Computed values

* α-cristobalite SiO₂(101) surface with 4.9 single silanol groups per nm², loss peak (mostly the O-H stretch of weakly hydrogen-bonded OH bonded to Si; the lower in wavenumber of 2 such) in the infrared difference spectrum (after less before, reacting groups only, field normal to the surface, 20 cm-1 line width) of the step O-H* + SiPh(OMe)3 → O-SiPh(OMe)2* + MeOH, cell area 1.6 nm²: r2SCAN+rVV10 (remark: not checked against measurements; the product may have lower forms) infrared intensity lost (per cell, as that of one line of the same height) 37 km/mol